Calculations on aluminum-doped SiGe (F-43m) with a dopant concentration of 8.7×10²⁰ atoms/cm³ (3.7% of the silicon replaced) (ordered alloy, periodically repeated neutral dopants, lattice constants fixed at the undoped r2SCAN values, no SOC) with HSE06 on r2SCAN geometries (remark: not checked against measurements) yield a number of free holes per dopant of 1 and a calculated band gap of the undoped host of 1.100 eV. With TASK on r2SCAN+rVV10 geometries, we obtain for 2H-MoTe$_{2}$ (P63/mmc) substitutionally doped with tantalum to 4.1×10²⁰ cm⁻³ (3.12% of the molybdenum sites) (layered bulk, neutral dopants in a periodic supercell, undoped r2SCAN+rVV10 lattice parameters, without SOC) (remark: not checked against measurements) a number of free holes per dopant of 1. Calculations on magnesium-doped InP (F-43m) with a dopant concentration of 7.3×10²⁰ atoms/cm³ (3.7% of the indium replaced) (periodic doping, neutral charge state, lattice vectors held at pristine r2SCAN+rVV10 values, SOC off) with LAK on r2SCAN geometries (remark: not checked against measurements) yield a number of free holes per dopant of 1. Calculations on B-substituted 3C-SiC (F-43m) at a doping level of 3.0×10²¹ atoms/cm³ (6.25% of C lattice positions) (neutral dopants arranged periodically, fixed undoped r2SCAN cell, without spin-orbit interaction) with LAK on r2SCAN geometries (remark: not checked against measurements) yield a number of free holes per dopant of 1. With LAK on r2SCAN+rVV10 geometries, we obtain for 2H-MoSe2 (P63/mmc) with As on 6.25% of the Se sites (2.0×10²¹ cm⁻³) (bulk layered crystal, periodic array of neutral dopants, at the undoped r2SCAN+rVV10 lattice, no spin-orbit coupling) (remark: not checked against measurements) a number of free holes per dopant of 1. With TASK on r2SCAN+rVV10 geometries, we obtain for 2H-WSe$_{2}$ (P63/mmc) substitutionally doped with tantalum to 3.2×10²⁰ cm⁻³ (2% of the tungsten sites) (layered bulk, neutral dopants in a periodic supercell, undoped r2SCAN+rVV10 lattice parameters, without SOC) (remark: not checked against measurements) a number of free holes per dopant of 1. Calculations on Fd-3m Si_(1−x)Al_x with x = 0.463% (2.3×10²⁰ substitutional Al atoms per cm³) (neutral dopants arranged periodically, fixed undoped r2SCAN cell, without spin-orbit interaction) with LAK on r2SCAN geometries (remark: not checked against measurements) yield a number of free holes per dopant of 1. With LAK on r2SCAN geometries, we obtain for Si$_{3}$Ge (P-4m2) with a substitutional In concentration of 7.5×10²⁰/cm³ (6.25% of Ge lattice sites) (ordered alloy, periodically repeated neutral dopants, lattice constants fixed at the undoped r2SCAN values, no SOC) (remark: not checked against measurements) a number of free holes per dopant of 1. With r2SCAN on r2SCAN+rVV10 geometries, we obtain for 2H-WSe$_{2}$ (P63/mmc) substitutionally doped with arsenic to 6.7×10²⁰ cm⁻³ (2.08% of the selenium sites) (layered bulk, neutral dopants in a periodic supercell, undoped r2SCAN+rVV10 lattice parameters, without SOC) (remark: not checked against measurements) a number of free holes per dopant of 1. With TASK on r2SCAN+rVV10 geometries, we obtain for 2H-MoS$_{2}$ (P63/mmc) doped on the Mo site to V/(V + Mo) = 12.5% (2.3×10²¹ cm⁻³) (layered bulk, neutral dopants in a periodic supercell, undoped r2SCAN+rVV10 lattice parameters, without SOC) (remark: not checked against measurements) a number of free holes per dopant of 1. With TASK on r2SCAN geometries, we obtain for Fd-3m Ge_(1−x)Ga_x with x = 1.85% (8.1×10²⁰ substitutional Ga atoms per cm³) (neutral dopants on a regular lattice, r2SCAN cell of the dopant-free crystal, SOC off, L valley used for the CBM) (remark: not checked against measurements) a number of free holes per dopant of 1. With TASK on r2SCAN geometries, we obtain for SiGe (F-43m) with Ga on 3.12% of the Si sites (7.3×10²⁰ cm⁻³) (ordered alloy, periodic array of neutral dopants, at the undoped r2SCAN lattice, no spin-orbit coupling) (remark: not checked against measurements) a number of free holes per dopant of 1. Calculations on GaAs (F-43m) with Cd on 3.12% of the Ga sites (6.9×10²⁰ cm⁻³) (periodic array of neutral dopants, at the undoped r2SCAN lattice, no spin-orbit coupling) with HSE06 on r2SCAN geometries (remark: not checked against measurements) yield a number of free holes per dopant of 1 and a calculated band gap of the undoped host of 1.304 eV. Calculations on 2H-WS2 (P63/mmc) with Nb on 4.17% of the W sites (7.7×10²⁰ cm⁻³) (bulk layered crystal, periodic array of neutral dopants, at the undoped r2SCAN+rVV10 lattice, no spin-orbit coupling) with TASK on r2SCAN+rVV10 geometries (remark: not checked against measurements) yield a number of free holes per dopant of 1. Calculations on boron-doped SiGe (F-43m) with a dopant concentration of 8.7×10²⁰ atoms/cm³ (3.7% of the silicon replaced) (ordered alloy, periodically repeated neutral dopants, lattice constants fixed at the undoped r2SCAN values, no SOC) with DFT (r2SCAN) (remark: not checked against measurements) yield a number of free holes per dopant of 1. Calculations on Fd-3m Ge_(1−x)Ga_x with x = 1.56% (6.8×10²⁰ substitutional Ga atoms per cm³) (neutral dopants on a regular lattice, r2SCAN cell of the dopant-free crystal, SOC off, L valley used for the CBM) with TASK on r2SCAN geometries (remark: not checked against measurements) yield a number of free holes per dopant of 1. Calculations on Fd-3m Ge_(1−x)Al_x with x = 0.781% (3.4×10²⁰ substitutional Al atoms per cm³) (neutral dopants on a regular lattice, r2SCAN cell of the dopant-free crystal, SOC off, L valley used for the CBM) with LAK on r2SCAN geometries (remark: not checked against measurements) yield a number of free holes per dopant of 1. With TASK on r2SCAN geometries, we obtain for Si3Ge (P-4m2) with In on 4.17% of the Si sites (1.5×10²¹ cm⁻³) (ordered alloy, periodic array of neutral dopants, site beside 2 Si and 2 Ge, at the undoped r2SCAN lattice, site symmetry mm2, no spin-orbit coupling) (remark: not checked against measurements; another form is close in energy, and other methods may prefer it) a number of free holes per dopant of 1. With LAK on r2SCAN+rVV10 geometries, we obtain for 2H-WS$_{2}$ (P63/mmc) substitutionally doped with tantalum to 3.7×10²⁰ cm⁻³ (2% of the tungsten sites) (layered bulk, neutral dopants in a periodic supercell, undoped r2SCAN+rVV10 lattice parameters, without SOC) (remark: not checked against measurements) a number of free holes per dopant of 1. Calculations on In-substituted 3C-SiC (F-43m) at a doping level of 3.0×10²¹ atoms/cm³ (6.25% of Si lattice positions) (neutral dopants arranged periodically, fixed undoped r2SCAN cell, without spin-orbit interaction) with TASK on r2SCAN geometries (remark: not checked against measurements; one dopant per cell can't show mixed charge states) yield a number of free holes per dopant of 1. With TASK on r2SCAN geometries, we obtain for boron-doped SiGe (F-43m) with a dopant concentration of 3.7×10²⁰ atoms/cm³ (1.56% of the silicon replaced) (ordered alloy, periodically repeated neutral dopants, lattice constants fixed at the undoped r2SCAN values, no SOC) (remark: not checked against measurements) a number of free holes per dopant of 1. Calculations on GaAs (F-43m) with 6.25% of the As atoms replaced by Ge (1.4×10²¹ cm⁻³) (neutral dopants arranged periodically, fixed undoped r2SCAN cell, without spin-orbit interaction) with LAK on r2SCAN geometries (remark: not checked against measurements) yield a number of free holes per dopant of 1. With DFT (r2SCAN), we obtain for cubic SiC (3C, F-43m) doped with 4.5×10²⁰ cm⁻³ Ga (0.926% of the Si sites) (neutral dopants arranged periodically, fixed undoped r2SCAN cell, without spin-orbit interaction) (remark: not checked against measurements) a number of free holes per dopant of 1. With DFT (r2SCAN), we obtain for gallium-doped SiGe (F-43m) with a dopant concentration of 3.7×10²⁰ atoms/cm³ (1.56% of the germanium replaced) (ordered alloy, periodically repeated neutral dopants, lattice constants fixed at the undoped r2SCAN values, no SOC) (remark: not checked against measurements) a number of free holes per dopant of 1. With LAK on r2SCAN geometries, we obtain for GaAs (F-43m) with Zn on 6.25% of the Ga sites (1.4×10²¹ cm⁻³) (periodic array of neutral dopants, at the undoped r2SCAN lattice, no spin-orbit coupling) (remark: not checked against measurements) a number of free holes per dopant of 1. With DFT (r2SCAN), we obtain for cubic SiC (3C, F-43m) doped with 7.6×10²⁰ cm⁻³ Al (1.56% of the Si sites) (neutral dopants arranged periodically, fixed undoped r2SCAN cell, without spin-orbit interaction) (remark: not checked against measurements) a number of free holes per dopant of 1. Calculations on SiGe (F-43m) with 6.25% of the Si atoms replaced by B (1.5×10²¹ cm⁻³) (ordered alloy, periodically repeated neutral dopants, lattice constants fixed at the undoped r2SCAN values, no SOC) with DFT (r2SCAN) (remark: not checked against measurements) yield a number of free holes per dopant of 1. Calculations on SiGe (F-43m) with Ga on 6.25% of the Ge sites (1.5×10²¹ cm⁻³) (ordered alloy, periodic array of neutral dopants, at the undoped r2SCAN lattice, no spin-orbit coupling) with LAK on r2SCAN geometries (remark: not checked against measurements) yield a number of free holes per dopant of 1. Calculations on SiGe (F-43m) with Ga on 3.7% of the Ge sites (8.7×10²⁰ cm⁻³) (ordered alloy, periodic array of neutral dopants, at the undoped r2SCAN lattice, no spin-orbit coupling) with DFT (r2SCAN) (remark: not checked against measurements) yield a number of free holes per dopant of 1. With TASK on r2SCAN+rVV10 geometries, we obtain for 2H-WSe$_{2}$ (P63/mmc) substitutionally doped with vanadium to 3.2×10²⁰ cm⁻³ (2% of the tungsten sites) (layered bulk, neutral dopants in a periodic supercell, undoped r2SCAN+rVV10 lattice parameters, without SOC) (remark: not checked against measurements) a number of free holes per dopant of 1. With LAK on r2SCAN geometries, we obtain for Si3Ge (P-4m2) with Al on 2.08% of the Ge sites (2.5×10²⁰ cm⁻³) (ordered alloy, periodic array of neutral dopants, at the undoped r2SCAN lattice, no spin-orbit coupling) (remark: not checked against measurements) a number of free holes per dopant of 1. With DFT (r2SCAN), we obtain for Fd-3m Si_(1−x)Al_x with x = 1.56% (7.7×10²⁰ substitutional Al atoms per cm³) (neutral dopants arranged periodically, fixed undoped r2SCAN cell, without spin-orbit interaction) (remark: not checked against measurements) a number of free holes per dopant of 1.